Calculated properties

## dried amorphous SiO2 substrate with exposed, strained silicon sites and 1.4 × 10¹⁴ free OH groups per cm², C atom (bonded to 2 H, N and C) of intact adsorbed BuNH2, coverage 0.69 per nm²
HSE06 ΔSCF on r2SCAN+rVV10 geometries results
remark: its lab check passed, but had no case like this; one small patch, and a learned potential made the glass; the surface is metastable, as it has a lower form
C 1s binding energy (referenced to the vacuum level of the adsorbate-free surface, calibrated to one measured line): 292.58 eV